ZnCa<sub>2</sub>BaO<sub>4</sub> (Cmmm, No. 65) was studied in WC (remark: doubtful: it includes the strain energy of another functional's geometry), where its ΔE<sub>mix</sub> vs. Cmmm Ca<sub>3</sub>ZnO<sub>4</sub> and Cmmm Ba<sub>3</sub>ZnO<sub>4</sub> equals 42.26 meV/atom.
Within DFT (LDA), ZnCaBa<sub>2</sub>O<sub>4</sub> (Cmmm, No. 65) (remark: doubtful: the cell and its end members may not have kept one structure) is found to have a ΔE<sub>mix</sub> vs. Cmmm Ca<sub>3</sub>ZnO<sub>4</sub> and Cmmm Ba<sub>3</sub>ZnO<sub>4</sub> of 123.8 meV/atom.